DFT results

- HF-modified H-Si(111) (originally one H on each top Si, 2.6 HF/nm² added), recoil ejection of SiF3 from the surface, SiF3 group with 1 Si–Si back-bond and its Si at 0.65 Å below the outermost atom, launched as a whole with 5.535 eV along the outward normal, 1.15 nm² surface cell, T = 0 K, single trajectory: r²SCAN molecular dynamics force pulling the SiF3 back (at 14.8 fs) 2.15 eV/Å, force pulling the SiF3 back (at 31.3 fs) 2.31 eV/Å, force pulling the SiF3 back (at 50.8 fs) 1.96 eV/Å, force pulling the SiF3 back (at 73.3 fs) 1.63 eV/Å, force pulling the SiF3 back (at 103.3 fs) 0.81 eV/Å